Compound & Space group & Case & Functional & Remark & Result \\
\hline
a single Cu adatom on Ir(111) under 3% of biaxial tension & - & - & transition-state theory on r2SCAN+rVV10 & not checked against measurements; the program warned about an electronic state & rate per path of hopping in the easiest direction (25 °C) 3.8e+09 s⁻¹; rate per path of hopping in the easiest direction (100 °C) 1.4e+10 s⁻¹; rate per path of hopping in the easiest direction (250 °C) 6.1e+10 s⁻¹ \\
monoclinic HfO2 & P21/c & Co on Hf's site, charge +2, spin 3/2, about C1 symmetry, nucleus: O with 1 Co at 1.84 Å and 2 Hf at 2.11 to 2.15 Å, 1.84 Å from the atom with the most spin & r2SCAN on HSE06 geometries & a lower, rearranged state exists; the ground state is unsure & quadrupole coupling eQVzz/h of ¹⁷O -6.74 MHz; net spin on the atom (in its Voronoi cell) 0.063 electrons \\